Simulation summary

Task: estimate the NEVPT2 result for AlGeAsO6 [P312].
Answer: position of the Cr³⁺ ⁴T_2 absorption band 1.85 eV and E(⁴T_1(F)) of Cr³⁺ 2.83 eV